Calculated properties

| Compound | Space group | Method | Mean atomic volume [Å³ per atom] |
|---|---|---|---|
| K3NbO2Se2 | Fmm2 | r2SCAN | 29.7 |